First-principles data

Calculations on the reaction O-H* + Ru(cymene)(chd) → O-Ru(cymene)(chd·H)* (Ru(cymene)(chd) = (1,3-cyclohexadiene)(p-cymene)ruthenium) at a full inhibitor layer of (dimethylamino)trimethylsilane (bound by SiMe3(NMe2) + H* → SiC3H9* + C2H7N; 2.8 per nm²) on OH-terminated amorphous SiO2 (4.1 OH nm⁻²) (surface cell area 1.45 nm²) with r2SCAN+rVV10 (remark: a spectator ligand has slipped on or left its metal; one patch of a glass that a learned potential made; the slab has a lower form) yield a Bader charge of the reacting O atom at the transition state of -1.45 e, a Bader charge of the reacting H atom at the transition state of 0.27 e, a Bader charge of the reacting Ru atom at the transition state of 0.66 e and a Bader charge of the reacting C atom at the transition state of -0.11 e.